KCuH₂ in C2/m, uniaxially strained by +3% along [001], zero transverse strain by HSE06 -> calculated band gap 2.24 eV
In2Sc3P4N in Cm by PET-OMAD-S (machine-learned potential) -> formation enthalpy -0.83 eV per atom
ordered RbKSe₀.₅S₀.₅ in Pmn2₁, (010)-plane biaxial strain: +1%, cell clamped out of plane by r²SCAN -> static dielectric constant ε0 8.4
Cs2NaAsBr5Cl in I4mm by r2SCAN-L -> ΔH_mix relative to Cs₂NaAsBr₆ (Fm3̄m) and Cs₂NaAsCl₆ (Fm3̄m) 1.496 meV per atom
BaSiF6 in Fm-3m, +4.5% biaxial strain in the (001) plane, other dimensions held by HSE06 -> calculated band gap 8.58 eV
lanthanum aluminum germanide in P6̄m2 by r²SCAN -> DOS within ~0.2 eV of EF 0.218 states/eV per atom
half-Heusler TiCoAs in F-43m by DD-r2SCANH -> calculated band gap 1.67 eV
Mg₃SeS₂ in Cmcm by PET-OMAD-S (machine-learned potential) -> average volume per atom 18.4 Å^3/atom
Li5Cl4F in R-3m by r²SCAN -> average volume per atom 14.9 Å^3/atom
Co₂TiAl in P4/mmm by LDA (VWN) -> magnetization M 0.00 Bohr magnetons per atom [experiment: Co2TiAl (L2_1 Heusler, Fm-3m): saturation moment per atom 0.185 μB]
MgTaPt₂ in P4/mmm by HSEsol -> calculated band gap 0.00 eV
ordered ZnS₀.₅Te₀.₅ in P3m1, uniaxial strain ∥ [112̄0]: +3% by HSE06 -> average volume per atom 24.7 Å^3/atom